Calculated properties

With PBE0-D3(BJ)/SMD//B3LYP-D4, we obtain for the HF + SiH(OH)(SiH3)(SnH3) reaction yielding SiF(OH)(SiH3)(SnH3) + H2 in water (non-ionized species at 1 mol·L⁻¹ in pure water, solvent not modeled explicitly) (remark: checked against only a few measurements; the continuum hydrates HF too weakly) a change in Gibbs energy on reaction at 25 °C of -96.8 kJ mol⁻¹.
Calculations on the solution-phase reaction H3PO4 + Si(OH)2(NHSiH3)2 → SiH3(NH2) + Si(OH)2(NHSiH3)(OP(O)(OH)2) with water as the solvent (non-ionized species at 1 mol·L⁻¹ in pure water, solvent not modeled explicitly) with ωB97M-V/C-PCM//B3LYP-D4 (remark: checked against only a few measurements) yield a change in Gibbs energy on reaction at 25 °C of -36.4 kJ mol⁻¹.
With LC-ωPBE-D3(BJ)/SMD//B3LYP-D4, we obtain for the aqueous process that converts HF + Zn(OH)(OZn(OH)(H2O)2)(H2O)2 to ZnF(OH)(H2O)2 + Zn(OH)2(H2O)2 (non-ionized species at 1 mol·L⁻¹ in pure water, solvent not modeled explicitly) (remark: checked against only a few measurements; the continuum hydrates HF too weakly) a change in Gibbs energy on reaction at 25 °C of 1.1 kJ mol⁻¹.
Calculations on the H2O2 + Si(GeH3)(OSiH3)3 reaction yielding H2O + Si(OGeH3)(OSiH3)3 in water (non-ionized species at 1 mol·L⁻¹ in pure water, solvent not modeled explicitly) with LC-ωPBE-D3(BJ)/SMD//B3LYP-D4 (remark: checked against only a few measurements) yield a change in Gibbs energy on reaction at 25 °C of -467.4 kJ mol⁻¹.
Calculations on the HF + SiF2(NH2)(NHSiH3) reaction yielding SiH3(NH2) + SiF3(NH2) in water (non-ionized species at 1 mol·L⁻¹ in pure water, solvent not modeled explicitly) with DLPNO-CCSD(T)/CBS//B3LYP-D4 plus ωB97M-V/SMD solvation (remark: checked against only a few measurements; the continuum hydrates HF too weakly) yield a change in Gibbs energy on reaction at 25 °C of -59.2 kJ mol⁻¹.
Calculations on the forward reaction of the aqueous equilibrium CH3C(O)OOH + [SiH(OH)(BH3)(SiH3)]⁻ ⇌ CH3COOH + [Si(OH)2(BH3)(SiH3)]⁻ (non-ionized species at 1 mol·L⁻¹ in pure water, solvent not modeled explicitly) with PBE0-D3(BJ)/SMD//B3LYP-D4 (remark: checked against only a few measurements) yield a change in Gibbs energy on reaction at 25 °C of -426.0 kJ mol⁻¹.
Calculations on the Si(OH)(CH3)(SiH3)2 + H2O reaction yielding Si(OH)2(CH3)(SiH3) + SiH4 in water (non-ionized species at 1 mol·L⁻¹ in pure water, solvent not modeled explicitly) with r2SCAN-D4/SMD//B3LYP-D4 (remark: checked against only a few measurements) yield a change in Gibbs energy on reaction at 25 °C of -109.6 kJ mol⁻¹.
With PBE0-D3(BJ)/SMD//B3LYP-D4, we obtain for the H2O + SiCl(OH)(OSiH3)2 reaction yielding HCl + Si(OH)2(OSiH3)2 in water (non-ionized species at 1 mol·L⁻¹ in pure water, solvent not modeled explicitly) (remark: checked against only a few measurements) a change in Gibbs energy on reaction at 25 °C of -7.9 kJ mol⁻¹.
Calculations on the aqueous reaction CH3COOH + Ga(OH)2(AsH2)(H2O) → Ga(OH)2(OC(O)(CH3))(H2O) + AsH3 (non-ionized species at 1 mol·L⁻¹ in pure water, solvent not modeled explicitly) with LC-ωPBE-D3(BJ)/SMD//B3LYP-D4 (remark: checked against only a few measurements) yield a change in Gibbs energy on reaction at 25 °C of -19.4 kJ mol⁻¹.
Calculations on the aq. reaction forming ZrCl(OH)3 plus Zr(OH)4 from HCl plus Zr(OH)3(OZr(OH)3) (non-ionized species at 1 mol·L⁻¹ in pure water, solvent not modeled explicitly) with r2SCAN-D4/SMD//B3LYP-D4 (remark: checked against only a few measurements) yield a change in Gibbs energy on reaction at 25 °C of -36.4 kJ mol⁻¹.
With ωB97M-V/C-PCM//B3LYP-D4, we obtain for the HCl + GeH2(OH)(SiH3) reaction yielding H2O + GeH2Cl(SiH3) in water (non-ionized species at 1 mol·L⁻¹ in pure water, solvent not modeled explicitly) (remark: checked against only a few measurements) a change in Gibbs energy on reaction at 25 °C of -48.6 kJ mol⁻¹.
With PBE0-D3(BJ)/SMD//B3LYP-D4, we obtain for the aq. reaction forming BCl(OH)2 plus Si(OH)4 from HCl plus Si(OH)3(OB(OH)2) (non-ionized species at 1 mol·L⁻¹ in pure water, solvent not modeled explicitly) (remark: checked against only a few measurements) a change in Gibbs energy on reaction at 25 °C of 21.2 kJ mol⁻¹.